[r2SCAN+rVV10] NbAuAl in P-6m2: calculated electronic band gap = 0.00 eV